[r2SCAN] Ta4W14Si36C (Pm), no spin: volume per atom = 13.6 A^3/atom
[r2SCAN+rVV10] Mo3Te4 (R-3): crystallographic density Dx = 7.40 g/cm^3, formation energy with respect to competing phases = -29 meV atom⁻¹, cohesion energy = 4.29 eV atom⁻¹, electronic density of states at the Fermi level N(EF) = 0.37 per eV per atom
[r2SCAN] ordered Hf0.125Ti0.875Sn2O4 (I222): modulus of rigidity = 18 GPa, Young modulus = 49 GPa
[r2SCAN+rVV10] V3Si2O8 (P2_1/c), (1 0 -2) facet: specific surface energy = 1.23 J m⁻²
[r2SCAN] NbSn (Pnma): compression modulus = 115 GPa
[r2SCAN+U] Ni8Rh15ZrO32 (P1) (remark: the magnetic order is undecided): maximum local magnetic moment = 1.64 Bohr magnetons, volume magnetization μ0M = 0.28 T
[the study of adsorption in HSE06+D4 (starting from r2SCAN's structures)] Ti3Re2Cu (P4/mmm), (0 0 1) facet: E_ads of OH (HSE06+D4) = -1.79 eV, HSE06-D4 Ead of Cl = -2.48 eV, HSE06-D4 adsorption energy of Cl relative to that of OH = -0.70 eV
[HSE06] beta-lead tellurite: theoretical electronic band gap = 3.74 eV